Calculated properties

- monoclinic TmAgMo₂O₈ [P2/c, No. 13]: r2SCAN theoretical density 6.65 g/cm3, energy above the convex hull of competing phases 8 meV per atom
- rhombohedral Tl₂BaO₂ [R-3m, No. 166]: r2SCAN+rVV10 theoretical density 8.63 g/cm3, energy above the convex hull of competing phases 28 meV per atom, atomization energy per atom 4.08 eV atom⁻¹
- orthorhombic TlSrVO₄ [P2₁2₁2₁, No. 19]: r2SCAN theoretical density 6.08 g/cm3, energy above the convex hull of competing phases -10 meV per atom, atomization energy per atom 5.43 eV atom⁻¹
- tetragonal Sc₂Co₅GaB₂ [P4/mbm, No. 127]: r2SCAN theoretical density 7.13 g/cm3, energy above the convex hull of competing phases -33 meV per atom, atomization energy per atom 5.16 eV atom⁻¹, total DOS at the Fermi energy 0.22 per eV per atom
- triclinic CrTi₇(CO₃)₁₆ [P-1, No. 2]: r2SCAN theoretical density 2.72 g/cm3, energy above the convex hull of competing phases 57 meV per atom, atomization energy per atom 6.00 eV atom⁻¹
- tetragonal CaScSb [I4/mmm, No. 139]: PBEsol theoretical density 4.30 g/cm3, energy above the convex hull of competing phases 9 meV per atom, total DOS at the Fermi energy 0.74 per eV per atom
- Ra3Lu4O9 [R-3]: r2SCAN+rVV10 theoretical density 9.64 g/cm3, energy above the convex hull of competing phases -47 meV per atom, atomization energy per atom 6.56 eV atom⁻¹
- rhombohedral Sr₂Pb(AsO₄)₂ [R-3m, No. 166]: PBEsol theoretical density 6.08 g/cm3, energy above the convex hull of competing phases 4 meV per atom
- tetragonal Cs₂K₄Zn₂O₅ [P4₂/mnm, No. 136]: r2SCAN theoretical density 3.82 g/cm3, energy above the convex hull of competing phases -16 meV per atom, atomization energy per atom 3.10 eV atom⁻¹
- Mo3Zn2N [P4132]: r2SCAN theoretical density 9.25 g/cm3, energy above the convex hull of competing phases 32 meV per atom, atomization energy per atom 4.30 eV atom⁻¹, total DOS at the Fermi energy 0.54 per eV per atom
- rhombohedral Na₂ICl [R-3m, No. 166]: r2SCAN+rVV10 theoretical density 3.20 g/cm3, energy above the convex hull of competing phases 36 meV per atom, atomization energy per atom 3.03 eV atom⁻¹
- LiMgPtAl [P4/nmm]: r2SCAN theoretical density 6.98 g/cm3, energy above the convex hull of competing phases -14 meV per atom, atomization energy per atom 3.93 eV atom⁻¹, total DOS at the Fermi energy 0.28 per eV per atom
- TaRuPd2 [P4/mmm]: r2SCAN theoretical density 13.80 g/cm3, energy above the convex hull of competing phases 57 meV per atom, atomization energy per atom 5.97 eV atom⁻¹, total DOS at the Fermi energy 0.77 per eV per atom
- cubic CoBe [Pm-3m, No. 221]: r2SCAN theoretical density 6.62 g/cm3, atomization energy per atom 4.44 eV atom⁻¹, total DOS at the Fermi energy 0.848 per eV per atom [observed: density 6.307 g/cm³ (X-ray density)]
- orthorhombic BiMoO₄ [Pna2₁, No. 33]: r2SCAN theoretical density 7.58 g/cm3, energy above the convex hull of competing phases 53 meV per atom, atomization energy per atom 5.00 eV atom⁻¹, total DOS at the Fermi energy 0.24 per eV per atom
- Ba4Y2Cu6NiO15 [Amm2]: r2SCAN theoretical density 6.28 g/cm3, energy above the convex hull of competing phases 17 meV per atom, atomization energy per atom 5.10 eV atom⁻¹, total DOS at the Fermi energy 0.19 per eV per atom